[HSE06 (relaxed in HSE06)] F on O's site in amorphous InGaZnO4 of low density (5.53 g/cm³), at an O site originally bonded to Zn at 1.96 Å, In at 2.05 Å, In at 2.07 Å (remark: a learned potential made the glass; not checked against measurements; one site in one model; the ion has left its site, so it's more like an interstitial near a neutral vacancy): transition level below conduction band (+1/-1) = -0.12 eV